Calculated properties

According to PBE0-D3(BJ) on r2SCAN+rVV10 geometries, one NH3 molecule in amorphous phase of GeSe₂ (remark: not checked against measurements; a learned potential made the glass; in some cells a lower path may be missing, or counted from a lower form of the glass, or the top is approximate, as no saddle converged, or one of the path's saddles is unconfirmed, so the barrier may be too low) has a migration barrier from the lowest-energy site to the highest saddle point on the most favorable path through the glass, median across 5 simulation cells of 0.91 eV. According to RPBE//rev-vdW-DF2, the reaction Rh(acac)(cod)* + O* → Rh(cyclo[CH2CH2CHCHCH2CHCHCH])(acac)* + OH* on Rh(211) precovered with 7.9 O per nm² (1.78 nm² cell, acac: acetylacetonate, cod: 1,5-cyclooctadiene) (remark: the layer rearranges into a higher form than its reference, and a lower one may exist; the clean surface was searched harder than the layer; it binds differently on the clean surface; the clean surface's cell may differ in width) has a transition-state destabilization relative to the clean surface, both energies referenced to the gas (positive = less stable) of 1.73 eV. At the RPBE//rev-vdW-DF2 level, the reaction Ta((CH3)3CN)(HN(CH3)2)(NH2)* → Ta((CH3)3CN)(NH2)* + HN(CH3)2* on N-terminated ε-TaN(10-11) (remark: the saddle is mainly another motion than the bond's breaking) shows a transition-state energy relative to the adsorbed reactant of 1.20 eV. At the r²SCAN level, the C_Al–Va_O complex in sapphire (Al₂O₃) (μ_tot(q = 0) = 1 μB, μ_tot(q = -1) = 2 μB) (remark: it has rearranged away from the named sites; one charge is never the lowest (negative U); the same atoms are lower as another defect; a lower electronic state was found; one vibration describes it poorly; such values missed their lab check) shows a Huang-Rhys parameter for charge state 0, from the relaxed geometry of charge state -1 of 21, an effective phonon energy ħΩ in charge state 0, along the 0/-1 configuration coordinate of 85 meV, a Huang-Rhys parameter for charge state -1, from the relaxed geometry of charge state 0 of 63 and an effective phonon energy ħΩ in charge state -1, along the 0/-1 configuration coordinate of 56 meV. At the HSE06 level, interstitial oxygen near the interface between amorphous Al₂O₃ and the underlying amorphous InGaZnO₄ (distance to interface 1 = 4.4 Å, in a-InGaZnO₄, CN(O) = 2 at q = +2, CN(Ga) = 2 and CN(Zn) = 1 at q = -2) (remark: one site in one model; a metastable level; the glass itself may hold the carrier; the defect moves or rebonds away from this site; not converged with the cell's size; this method missed its lab check) shows an Et − Ev (0/-1), a-InGaZnO₄ of 1.93 eV, a trap depth below the conduction band of amorphous InGaZnO₄, 0/-1 transition of 0.69 eV, an Et − Ev (0/-1), a-Al₂O₃ of 1.52 eV and a trap depth below the conduction band of amorphous Al₂O₃, 0/-1 transition of 3.92 eV. At the PBE0-D3(BJ) on r2SCAN+rVV10 geometries level, the reaction As-Se + HCl → As-Cl + H-Se of one molecule with one As-Se bond in amorphous phase of As₂Se₃ (search over bonds of this kind, lowest result) (remark: the same calculation in r2SCAN+rVV10 missed its lab check on reaction energies; a learned potential made the glass) shows a reaction energy relative to the gas-phase molecule and the pristine glass (negative = exothermic) of -0.31 eV. According to HSE06 on r2SCAN geometries, an O atom (bonded to 1 In and 3 Ga at 1.90 to 2.19 Å) in amorphous ternary oxide containing indium and gallium in a mole ratio of 1 to 2 (defect-free, melt-quenched sample 7) (remark: such values missed their lab check; a learned potential made the glass; the sign means little, as η is near 1) has a ¹⁷O quadrupole coupling constant (C_Q) of 2.90 MHz. At the LAK on r2SCAN geometries level, AlSb (space group F-43m) doped with 2.7×10²⁰ cm⁻³ Cd occupying 1.56% of the Al sublattice (periodic impurity array (q = 0), undoped r2SCAN+rVV10 latt. params., w/o SOC) (remark: not checked against measurements) shows a rigid-band EV − EF of the undoped host at the same hole density of 0.115 eV and a density of states at EF with the host bands unperturbed and EF shifted to give the same hole concentration of 3.6e+21 per eV per cm³. At the r2SCAN+rVV10 level, polar orthorhombic (Pca21) Hf0.5Zr0.5O2 with Mg on 6.25% of the cation sites and Nb on 12.5% of the cation sites (stress-free, one quasi-random Hf13Zr13Nb4Mg2O64 cell, uniform polarization reversal through the tetragonal structure) (remark: not checked against measurements; the tetragonal structure is distorted) shows a polarization switching barrier of 49.7 meV per formula unit, an energy of the switched state referenced to the as-built state, dopants staying on the same sites of -9.1 meV per formula unit and a ½ΔP on switching, c-axis component of 52.9 μC/cm². At the HSE06 level, a near-interfacial germanium vacancy in a SiO₂/Si₀.₅Ge₀.₅ heterostructure ((001) orientation, Si₀.₅Ge₀.₅ strained to match Si) (d_int = 3.3 Å in Si₀.₅Ge₀.₅ (interface #2), 1NN shell: 2 Ge, 2 Si) (remark: one site in one model; shallow levels aren't counted; a nearby site is lower; a lower state of another sort isn't counted) shows an energetically favoured charge state with EF at the top of the Si₀.₅Ge₀.₅ valence band of 0.00 e and an equilibrium charge state with EF at the conduction band edge of Si₀.₅Ge₀.₅ of -1 e. At the r2SCAN on HSE06 geometries level, F on O's site next to W on Hf's site in HfZrO4 [Pc] (polar orthorhombic phase, Hf and Zr in alternate (001) planes, charge 0, spin 3/2, on the O site with 2 Hf and 1 Zr at a mean 2.11 Å, about C1 symmetry, nucleus: W with 5 O at 2.04 to 2.16 Å and 1 F at 2.20 Å, part of the defect and with the most spin) shows an atomic spin population (Voronoi partitioning) of 2.136 electrons. According to r2SCAN molecular dynamics, one impact of a neutral 25 eV He atom on rearranged form of bare β-Si3N4(0001) (incident along the normal, on a line that passes 1.78 Å from N 0.8 Å below the top and 0.46 Å from Si 1.9 Å below the top, slab at 0 K, depths below the host's highest atom, negative above it) (remark: the pseudopotentials make the closest collision's repulsion too low; one trajectory, not a mean) has a kinetic energy of the impinging particle at a simulation time of 0.4 fs of 24.97 eV, a kinetic energy of the impinging particle at a simulation time of 2.2 fs of 24.81 eV, a kinetic energy of the impinging particle at a simulation time of 4.1 fs of 24.09 eV, a kinetic energy of the impinging particle at a simulation time of 6 fs of 21.91 eV, a kinetic energy of the impinging particle at a simulation time of 8.4 fs of 9.45 eV and a kinetic energy of the impinging particle at a simulation time of 8.9 fs of 7.62 eV. At the collision-limit rate theory on PBE0-D3(BJ)//ωB97X-D3(BJ) level, the gas-phase ligand exchange HfH3Cl + SiH4 → HfH4 + SiH3Cl (remark: not checked against measurements; no saddle was found, and the real rate may be far lower) shows a common logarithm of an upper bound on the second-order rate coefficient in cm³ molecule⁻¹ s⁻¹ at 100 °C in the infinite-pressure limit of -28.9, a common logarithm of an upper bound on the second-order rate coefficient in cm³ molecule⁻¹ s⁻¹ at 200 °C in the infinite-pressure limit of -24.7, a common logarithm of an upper bound on the second-order rate coefficient in cm³ molecule⁻¹ s⁻¹ at 300 °C in the infinite-pressure limit of -22.0 and a common logarithm of an upper bound on the second-order rate coefficient in cm³ molecule⁻¹ s⁻¹ at 400 °C in the infinite-pressure limit of -20.1. According to ωB97X-D3(BJ), the pre-reactive complex for gas-phase ligand exchange between WH₂(O)F₂ and BH₃ to form WH₃(O)F and BH₂F (S = 0) has a W–F distance (bond broken in the reaction) of 1.87 angstrom, a Mayer bond order of the W–F bond broken in the reaction of 1.01, a B–H distance (bond broken in the reaction) of 1.25 angstrom, a Mayer bond order of the B–H bond broken in the reaction of 0.71, a W-H bond distance (bond that forms during the reaction) of 2.08 angstrom and a W-H Mayer bond order (bond formed by the reaction) of 0.23. According to PBE0-D3(BJ)//ωB97X-D3(BJ), the protolytic elimination of HCl from RuCl₄ + H₂O₂ to form Ru(OOH)Cl₃ in the gas phase (remark: the same calculation in ωB97M-V missed its lab check on activation energies; a ground state's spin is unsure; spin-contaminated; part of the path wasn't followed, so the barrier may be higher) has a ΔH‡(298 K) relative to separated reactants on the singlet surface of 11.9 kJ/mol. At the r2SCAN+rVV10 level, monolayer MoSe₂ with an adsorbed Ti_4 cluster (lowest-energy 2D structure, lying flat) shows a shortest intracluster Ti–Ti distance of 2.69 angstrom, a closest contact with a surface Se atom of 2.38 angstrom, a Σq_Bader over the cluster atoms of 3.21 e, a Hirshfeld-partitioned net spin moment on the supported cluster of 2.8 Bohr magnetons and a cluster/support interaction energy with the isolated cluster kept at its adsorbed geometry (positive for attraction) of 6.62 eV. According to PBEsol on HSE06 geometries, the C_O–Ti_Hf complex in m-HfO₂ (charge -1, spin 1/2, on the O site with 4 Hf at a mean 2.20 Å, about C1 symmetry, nucleus: Hf with 6 O at 2.03 to 2.28 Å and 1 C at 2.25 Å, 2.25 Å from the atom with the most spin) (remark: this charge is never the stable one) has an atomic spin population (Voronoi partitioning) of 0.026 electrons. According to r2SCAN ΔSCF on r2SCAN+rVV10 geometries, a C atom (bonded to 3 H and N; C-N 1.48 Å; one of 2 alike) of intact adsorbed AlH3(NMe3) on (111) surface of iridium with 25% of its fcc hollows occupied by oxygen in a 2×2 superstructure (coverage = 0.98/nm2) (remark: not checked against measurements; at best metastable, as a reacted form is lower) has a core-level C 1s binding-energy shift (relative to C bonded to 3 H and N in gaseous AlH3(NMe3), after adding the adsorbate-free surface's work function) of -1.56 eV, an initial-state part of the C 1s shift (relative to C bonded to 3 H and N in gaseous AlH3(NMe3), after adding the adsorbate-free surface's work function) of -0.02 eV and a final-state (screening) part of the C 1s shift (relative to C bonded to 3 H and N in gaseous AlH3(NMe3), after adding the adsorbate-free surface's work function) of -1.54 eV. At the PBEsol level, diffusion of the pair of substitutional S and a vacancy on Ni sites along the coincidence interface of NiAl(110) with Si-terminated 3C-SiC(111) (matched at 10:14 surface cells, rotated by 10.9°, SiC strained by 1.4% and -0.6%) (remark: the same calculation in r2SCAN missed its lab check; an idealized interface) shows an E_seg relative to the same defect in bulk NiAl (negative = bound) of -2.24 eV. According to r2SCAN+rVV10, a 1T-HfS₂-monolayer-supported Mn5 cluster (adsorbed without reacting with the surface) (remark: this method missed its lab check; the flat form isn't level) has a flat-lying to heaped or upright conversion energy of -0.28 eV. According to HSE06, the complex formed by a vanadium atom occupying a Si lattice site and a vacant Si site in 4H-SiC (lowest-energy structure taken separately for each charge) (remark: the spin is unsure; not checked against measurements) has a transition level ε(−1/−2) measured from the VBM of 2.40 eV, a pressure coefficient of ε(-1/-2) − EV of 1 meV/GPa and a pressure coefficient of the (-1/-2) transition level relative to the conduction band, as depth below the CBM of 1 meV/GPa. According to harmonic transition-state theory on optB88-vdW//rev-vdW-DF2, the reaction NiCp(NO)* → Ni(Cp)* + NO* on Ni/Si-terminated NiSi(111) precovered with 2.6 Si per nm² (in-plane cell area 1.16 nm²) (remark: the same calculation in rev-vdW-DF2 missed its lab check on clean surfaces' barriers; an adsorbed state may be short-lived; may be too fast, as any rise to the separated fragments isn't counted) has a log10 kf(200 °C) in s⁻¹ of 11.0, a log10 kf(300 °C) in s⁻¹ of 11.3 and a log10 kf(400 °C) in s⁻¹ of 11.6. According to PBEsol, the band of the antisymmetric La-O stretch of OH bonded to three La (mixed with the bend of OH bonded to three La; 4 modes per cell) on hydroxyl-terminated hexagonal La₂O₃(0001) with a surface OH density of 10.0 nm⁻² (in-plane cell area of 1.2 nm²) (remark: not checked against measurements; one of several forms of this termination; less sure, as it couples to atoms that were held; rough, from few k-points) has an in-plane IR intensity per cell (x + y) of 340 km/mol. At the r2SCAN molecular dynamics level, the recoil ejection of Cl from the surface of Cl/Mo(100) at a coverage of 1.3 atoms/nm² (4.892 eV primary knock-on atom Cl in the topmost position, 2 Cl–Mo bonds to the slab, directed along the normal toward vacuum, 0.79 nm² cell, 0 K, one simulation) (remark: the fragment may still share charge with the slab where its flight was stopped) shows a mag. moment on the Cl (atomic spheres, 10.19 fs) of 0.00 Bohr magnetons, a mag. moment on the Cl (atomic spheres, 22.19 fs) of 0.00 Bohr magnetons, a mag. moment on the Cl (atomic spheres, 36.3 fs) of 0.00 Bohr magnetons, a mag. moment on the Cl (atomic spheres, 50.09 fs) of 0.00 Bohr magnetons and a mag. moment on the Cl (atomic spheres, 69.33 fs) of 0.00 Bohr magnetons. At the rev-vdW-DF2 level, HF* dissociation to F* + H* on F-precovered (8.9 nm⁻²) Si-terminated Mo₃Si(110) (in-plane cell area 1.35 nm²) (remark: this method missed its lab check on clean surfaces' barriers; the surface itself rearranges; any barrier to entering the layer is left out) shows an energy of the activated complex relative to the reactant in the gas phase of 0.07 eV. According to r2SCAN+rVV10, a ferroelectric o-phase (Pca21) HfO₂ (001) layer between two grounded Ti-terminated TiN (111) contacts (8 cation planes thick, rock-salt TiN strained to fit the film, abrupt single-domain model, polarization counted from cubic fluorite, with 1/2 F added for each outermost cation at its top interface, at the bottom electrode) (remark: this method missed its lab check; includes any change in the interface's bonding) has an electron barrier with polarization pointing away from the electrode minus that with it pointing toward the electrode of -0.18 eV and a λ_eff of -0.016 angstrom. At the PBE0-D3(BJ)//ωB97X-D3(BJ) level, the gas-phase dissociation IrCp(vtms)(CO) → IrCp(CO) + SiMe3(vinyl) (vtms: vinyltrimethylsilane) (remark: not checked against measurements; a ground state's spin is unsure) shows a bond cleavage energy at 0 K of 2.80 eV. According to HSE06 on r2SCAN geometries, an O atom (bonded to 1 Ga and 3 Zn at 1.89 to 2.01 Å) in amorphous ternary oxide containing gallium and zinc in a mole ratio of 1 to 5 (defect-free, melt-quenched sample 5) (remark: such values missed their lab check; a learned potential made the glass) has a ¹⁷O quadrupole coupling constant (C_Q) of 2.91 MHz. At the r²SCAN level, Sc diffusion via vacancies in TiSi₂ [Fddd] (substitutional on the Ti site, paired with V_Ti, lattice parameters a < b < c) (remark: this method missed its lab check; an upper bound) shows an extrinsic diffusion activation energy (fixed vacancy concentration) of 3.83 eV. According to r2SCAN on HSE06 geometries, vanadium (V, which isn't a vacancy) on In's site in bixbyite In2O3 [Ia-3] (charge +1, spin 1/2, on the In site with 6 O at a mean 2.19 Å, about C2 symmetry, nucleus: In with 6 O at 2.13 to 2.26 Å, 3.35 Å from the atom with the most spin, mean of 2 alike) has an atomic spin population (Voronoi partitioning) of 0.006 electrons. According to G0W0@ωB97X-D3(BJ)//ωB97X-D3(BJ), gaseous HfCp2Br2 (name: dibromobis(cyclopentadienyl)hafnium) (remark: not checked against measurements) has an electron binding energy of occupied level 7, numbered downward from the highest with degenerate levels taken together of 11.0 eV, an electron binding energy of occupied level 8, numbered downward from the highest with degenerate levels taken together of 13.5 eV, an electron binding energy of occupied level 9, numbered downward from the highest with degenerate levels taken together of 13.6 eV, an electron binding energy of occupied level 10, numbered downward from the highest with degenerate levels taken together of 14.2 eV, an electron binding energy of occupied level 11, numbered downward from the highest with degenerate levels taken together of 14.5 eV and an electron binding energy of occupied level 12, numbered downward from the highest with degenerate levels taken together of 18.0 eV. According to B2GP-PLYP-D3(BJ)//ωB97X-D3(BJ), the gas-phase dissociative ionization e⁻ + LaH(OEt)2 → La(OEt)2⁺ + H + 2 e⁻ (remark: not checked against measurements) has a 0 K thermochemical threshold energy of 7.40 eV.